DFT results

Task: estimate the scalar-relativistic r2SCAN result for an isolated neutral Be–B atom pair (positive sign corresponds to δ+ on B, lowest electronic state obtained).
Answer: dipole moment μ at an interatomic distance of 0.05 Å -0.03 D, dipole moment μ at an interatomic distance of 0.07 Å -0.06 D, dipole moment μ at an interatomic distance of 0.1 Å -0.12 D, dipole moment μ at an interatomic distance of 0.125 Å -0.18 D, dipole moment μ at an interatomic distance of 0.15 Å -0.25 D and dipole moment μ at an interatomic distance of 0.2 Å -0.38 D

Q: What does r2SCAN on r2SCAN+rVV10 geometries give for a C atom (bonded to H, O and C, and to 2 Mo of the surface) of intact adsorbed butanal on clean Mo(110) (adsorbed at a surface density of 0.89 × 10¹⁴ per cm²)?
A: The ground-state QTAIM charge of C is 0.09 e, the final-state Bader charge of C, including the core-hole charge is -0.71 e and the adsorbate Bader electron gain in the core-hole state (overstates charge transfer) is 0.72.

Q: What does r2SCAN+SOC + Boltzmann transport with a constant mean free path give for NaPd3Si2 (Imm2) (relaxed using the r2SCAN functional, c the shortest axis and b the longest) (remark: the same calculation in r2SCAN missed its lab check)?
A: The weak-field ordinary Hall coefficient at 295 K with the magnetic field along the a axis is 1.79 ×10⁻¹⁰ m³/C, the weak-field ordinary Hall coefficient at 295 K with the magnetic field along the b axis is -11.2 ×10⁻¹⁰ m³/C, the normal Hall coefficient at 295 K in a weak magnetic field parallel to c (negative for n-type conduction) is -7.66 ×10⁻¹⁰ m³/C and the ordinary Hall effect (OHE) coefficient averaged over orientations at 295 K (weak field, negative for electrons) is -5.68 ×10⁻¹⁰ m³/C.

Task: estimate the RPBE result for V_Ca on Ca-terminated I4/mmm Al4Ca(001) (unreconstructed, termination with the lowest surface energy) (remark: the same calculation in r2SCAN missed its lab check on pure metals' adatoms; uses lower magnetic states in which it wasn't relaxed; this ideal face wouldn't be stable in equilibrium).
Answer: diffusion barrier Em 1.32 eV

Task: estimate the LAK on r2SCAN geometries result for a Ga atom (neighbours O at 1.85, 1.85 and 1.87 Å; nearest metal Zn at 2.89 Å; 1.87 Å from the defect) with the most spin in its sphere at an O vacancy (charge +1; the missing O was bonded to 1 In, 1 Ga and 1 Zn; nearest metals Ga at 1.9 Å, Zn at 2.1 Å, Zn at 2.6 Å, In at 3.0 Å and Ga at 3.7 Å) in amorphous In-Ga-Zn oxide (In:Ga:Zn = 2:1:2) (remark: a learned potential made the glass; this form is never the stable one in HSE06).
Answer: Ns↑ − Ns↓ in the atom's PAW sphere 0.085 electrons, atomic p spin population (PAW sphere) 0.102 electrons and on-site d spin population (PAW sphere) 0.008 electrons

Task: estimate the rev-vdW-DF2//r2SCAN+rVV10 result for initially bare Cu(100), after adsorbing 15.8 Br per nm² (1.01 nm² cell) (remark: a rebuilt layer, which a real surface needn't reach; r2SCAN+rVV10 missed its lab check on level shifts).
Answer: work function Φ 5.57 eV and shift in work function (ΔΦ) caused by the surface modification 0.81 eV

Q: What does transition-state theory on r2SCAN+rVV10 give for the reaction [C4H9O3P]H* + Ru(EtCp)2 → [C4H9O3P]Ru(EtCp)* + EtCpH (Ru(EtCp)2 = bis(ethylcyclopentadienyl)ruthenium) at a full inhibitor layer of butylphosphonic acid (bound by BuPO3H2 + OH* → PC4H10O3* + H2O; 5.6 per nm²), less one molecule per cell, on Cu2O(100) slab with 5.6 bridge-bonded OH per nm² (native Cu oxide model) (surface cell area 1.43 nm², p = 10 Pa) (remark: not checked against measurements; from a constrained structure, not a true saddle; the final products' energy is unknown; the reference layer relaxed to a lower form; with estimated vibrations)?
A: The log10 of net reaction events per site per second at 150 °C, disregarding competing reactions is -51.8, the log10 of net reaction events per site per second at 250 °C, disregarding competing reactions is -41.9 and the log10 of net reaction events per site per second at 350 °C, disregarding competing reactions is -35.2.

Task: estimate the r2SCAN+rVV10 result for F-substituted β-Si3N4(0001) (6.0 F/nm² and 6.0 NH/nm² before substitution, 0.7 N/nm² removed, 3 F added per N removed) (1.50 nm² slab cell) (remark: a rebuilt layer, which a real surface needn't reach).
Answer: highest occupied energy level in the top half of the slab with respect to vacuum -6.47 eV and CBM of the slab's upper half vs. vacuum -1.15 eV

Task: estimate the scalar-relativistic r2SCAN result for an isolated neutral Ba–Bi atom pair (classical trajectories on the repulsive branch of the lowest potential curve found, Ba impinging on stationary Bi, laboratory impact energy) (remark: not checked against measurements).
Answer: Sn(E = 166 eV) 536 eV Å², Sn(E = 497 eV) 1010 eV Å², Sn(E = 1657 eV) 1910 eV Å² and Sn(E = 4971 eV) 3180 eV Å²

Q: What does HSE06-D3(BJ)//r2SCAN+rVV10 give for the reaction Zn(CH3COO)2* + 2 H* (on O) → Zn vacancy holding 2 H + Zn(CH3COO)2(g) at a top Zn atom (originally bonded to 3 O) on clean w-ZnO(10-10) (1.34 nm² slab cell) (remark: not checked against measurements; a state may be metastable)?
A: The etch product desorption energy is 3.70 eV.

Task: estimate the PBEsol + Boltzmann transport result for N adatom on hcp Ru(11-20), one per simulation cell (80 Å² surface supercell) (remark: the same calculation in r2SCAN missed its lab check).
Answer: complement of the specularity parameter, 1 - p (0 for specular scattering) 0.783, (ρ_film − ρ0)·t/2 for a thick film with two identical surfaces, averaged over current directions 6.05 μΩ cm nm, thickness-normalized surface resistivity contribution, Δρ·t per surface, thick film, [0001] current direction 3.10 μΩ cm nm, thickness-normalized surface resistivity contribution, Δρ·t per surface, thick film, [1-100] current direction 9.01 μΩ cm nm, diffuse scattering cross section per defect 13.2 Å² and Δ(ρt) relative to the clean surface, per defect per nm² 1.02 μΩ cm nm

Q: What does hybrid DFT (HSE06) give for substitutional titanium in diamond-cubic Ge (net spin moment: 0 μB for charge 0, 1 μB for charge -1) (remark: from an extrapolated curve; such barriers missed their lab check, and real ones can be far lower)?
A: The classical electron capture barrier at charge 0 from the configuration coordinate diagram is 1.23 eV.